Calculated properties

## N2H4 on unpassivated, bare Mo(110), undissociated, 0.89 molecules/nm²
RPBE results
shortest adsorbate–surface N–Mo distance: 2.35 Å

## NH2 bound to the (001) face of β-Mo2N terminated by both molybdenum and nitrogen
rev-vdW-DF2 results
shortest N-Mo distance (adsorbate N, surface Mo): 2.20 Å
maximum N-H bond length within the adsorbate: 1.03 Å